DFT results

A neutral nickel antisite on the iron site (next to 3 Co, 4 Fe and 1 Ni) in rhombohedral Fe₆CoNi (R-3m, rhombohedral) (32-site supercell, all Δμ = 0 relative to the elemental phases) was studied in SevenNet-l3i5 (machine-learned potential), where its E_form equals 0.2 eV.

Within DFT (PBEsol), a neutral scandium antisite on the indium site in rhombohedral ordered Sc₀.₄In₀.₄Ga₀.₂N (R-3m, rhombohedral) (30-site supercell, all Δμ = 0 relative to the elemental phases) is found to have an E_form of -4.3 eV.

Within AM05, a neutral platinum antisite on the silicon site in orthorhombic PtSiSb (Pbca, orthorhombic) (24-site supercell, all Δμ = 0 relative to the elemental phases) (remark: doubtful: it includes the strain energy of another functional's geometry) is found to have an E_form of 2.1 eV.

Within hybrid DFT (HSE06), a neutral palladium-site vacancy in rhombohedral Ba₂Pd₆SiP (R-3m, rhombohedral) (30-site supercell, all Δμ = 0 relative to the elemental phases) (remark: doubtful: it includes the strain energy of another functional's geometry) is found to have an E_form of 1.3 eV.

Within DFT (PBEsol), a neutral palladium-site vacancy (site 1 of 4) in tetragonal PtPd₉Au₂ (P4/mmm, tetragonal) (24-site supercell, all Δμ = 0 relative to the elemental phases) is found to have an E_form of 1.3 eV.

A neutral silver-site vacancy (next to 1 O and 1 S) in monoclinic Ag₂In₂SO₃ (Pm, monoclinic) (32-site supercell, all Δμ = 0 relative to the elemental phases) was studied in BEEF-vdW (remark: doubtful: it includes the strain energy of another functional's geometry), where its E_form equals 0.2 eV.

A neutral Rh vacancy (next to 8 Ir and 4 Rh) in Ir5Rh3 (Cmmm) (32-atom cell, Ir-rich) was studied in DFT (r2SCAN), where its E_form equals 1.7 eV.

Within DFT (PBEsol), a neutral selenium-site vacancy (site 1 of 2) in triclinic ordered HgS₀.₂₅Se₀.₅Te₀.₂₅ (P1, triclinic) (32-site supercell, all Δμ = 0 relative to the elemental phases) is found to have an E_form of 1.4 eV.

Within vdW-DF3-opt2, a neutral zirconium antisite on the platinum site (next to 3 Se and 3 Te) in trigonal ZrPt₂Se₄Te₂ (P3m1, trigonal) (36-site supercell, all Δμ = 0 relative to the elemental phases) (remark: doubtful: it includes the strain energy of another functional's geometry) is found to have an E_form of -1.5 eV.

Within DFT (r2SCAN), a neutral Sr interstitial in Sr2Cu6As5 (I4/mmm) (26-atom cell, from the pure elements) is found to have an E_form of 1.7 eV.

Within hybrid DFT (HSE06), a neutral nitrogen-site vacancy (next to 3 In and 1 Sc) in monoclinic ScIn₄AlN₆ (C2, monoclinic) (36-site supercell, all Δμ = 0 relative to the elemental phases) is found to have an E_form of 2.0 eV.

A neutral Mn-on-Zn antisite in ZnMnSiO5 (P-1) (32-atom cell, from the pure elements) was studied in DFT (r2SCAN) (remark: not the ground state), where its E_form equals -0.9 eV.

Within MS0, a neutral N vacancy (site 2 of 5) in GaAl3N4 (P-1) (32-atom cell, from the pure elements) (remark: doubtful: it includes the strain energy of another functional's geometry) is found to have an E_form of 5.8 eV.

A neutral cobalt antisite on the ruthenium site (next to 4 Co, 2 Ge, 2 Ru and 6 Si) in orthorhombic Ru₃Co₃Ge₂Si₄ (Amm2, orthorhombic) (36-site supercell, all Δμ = 0 relative to the elemental phases) was studied in PET-OMat-S (machine-learned potential), where its E_form equals 0.4 eV.

Within DFT (r2SCAN), a neutral indium-site vacancy (site 1 of 4) in monoclinic In₂AlAsSb₂ (Pm, monoclinic) (24-site supercell, all Δμ = 0 relative to the elemental phases) (remark: doubtful) is found to have an E_form of 2.4 eV.

A neutral oxygen-site vacancy in tetragonal iridium oxide (P4₂/mnm, tetragonal) (24-atom supercell, Ir-rich conditions) was studied in DFT (r2SCAN), where its E_form equals 2.3 eV.

A neutral indium-site vacancy (next to 1 N) in monoclinic ordered In₁.₅Ga₀.₅NAs (Cm, monoclinic) (48-site supercell, all Δμ = 0 relative to the elemental phases) was studied in DFT (r2SCAN), where its E_form equals 2.7 eV.

A neutral gallium-site vacancy in monoclinic Sc₅Ga₂N₇ (C2/m, monoclinic) (42-site supercell, all Δμ = 0 relative to the elemental phases) was studied in PET-OMat-S+D3(BJ) (machine-learned potential), where its E_form equals 5.0 eV.

A neutral magnesium antisite on the strontium site in orthorhombic SrMg₄Zn (Pmma, orthorhombic) (48-site supercell, all Δμ = 0 relative to the elemental phases) was studied in DFT (r2SCAN), where its E_form equals 1.1 eV.

Within PET-OMat-S (machine-learned potential), a neutral Hf vacancy (next to 4 Fe and 4 Mn) in Hf4MnFe3 (P4/mmm) (32-atom cell, from the pure elements) is found to have an E_form of 4.3 eV.

A neutral platinum-site vacancy in hexagonal YPt₂Ge (P6₃/mmc, hexagonal) (32-site supercell, all Δμ = 0 relative to the elemental phases) was studied in DFT (r2SCAN), where its E_form equals 1.5 eV.

Within PET-OMat-S (machine-learned potential), a neutral Zn vacancy (next to 1 Ta, 5 Zn and 8 Zr) in Zr5TaZn4 (P4/mmm) (40-atom cell, from the pure elements) is found to have an E_form of 1.6 eV.

A neutral H interstitial in Cd2BiAsO6 (Cmc21) (40-atom cell, from the pure elements) was studied in DFT (PBEsol), where its E_form equals 0.8 eV.

A neutral nitrogen-site vacancy (site 3 of 3) in orthorhombic Mg₂MnGaN₄ (Pmn2₁, orthorhombic) (32-site supercell, all Δμ = 0 relative to the elemental phases) was studied in DFT (PBEsol), where its E_form equals 2.0 eV.

Within DFT (LDA), a neutral selenium-site vacancy in tetragonal Al₂S₂Se (I4₁md, tetragonal) (40-site supercell, all Δμ = 0 relative to the elemental phases) (remark: doubtful: it includes the strain energy of another functional's geometry) is found to have an E_form of 2.9 eV.

Within PET-OMAD-S (machine-learned potential), a neutral platinum-site vacancy (next to 4 Au and 8 Pt) in tetragonal Pt₆AuGa (P4/mmm, tetragonal) (32-site supercell, all Δμ = 0 relative to the elemental phases) is found to have an E_form of 1.2 eV.

Neutral oxygen in an interstitial position in triclinic ordered In₀.₂₅Ga₀.₃₇₅Al₀.₃₇₅Sb (P1, triclinic) (32-site supercell, all Δμ = 0 relative to the elemental phases) was studied in MACE-MPA-0 (machine-learned potential), where its E_form equals -2.1 eV.

A neutral zinc-site vacancy (site 2 of 2) in monoclinic ordered Hg₀.₆Zn₀.₄Se (Cm, monoclinic) (30-site supercell, all Δμ = 0 relative to the elemental phases) was studied in hybrid DFT (HSE06) (remark: doubtful: it includes the strain energy of another functional's geometry), where its E_form equals 3.9 eV.

A neutral Rh vacancy (7-fold site) in La3Rh7Au2 (C2/m) (36-atom cell, from the pure elements) was studied in hybrid DFT (HSE06) (remark: doubtful: it includes the strain energy of another functional's geometry), where its E_form equals 1.6 eV.

Within SCAN+rVV10, a neutral gold-site vacancy (next to 3 In and 6 Mg) in hexagonal MgAuIn (P-62m, hexagonal) (27-site supercell, all Δμ = 0 relative to the elemental phases) (remark: doubtful: it includes the strain energy of another functional's geometry) is found to have an E_form of 1.9 eV.

Within PET-OMat-S (machine-learned potential), a neutral lanthanum-site vacancy in hexagonal MgLaCu (P-62m, hexagonal) (27-site supercell, all Δμ = 0 relative to the elemental phases) is found to have an E_form of 2.1 eV.

A neutral Ag vacancy in CaAg2Cu9 (C2/m) (36-atom cell, from the pure elements) was studied in DFT (PBEsol), where its E_form equals 1.6 eV.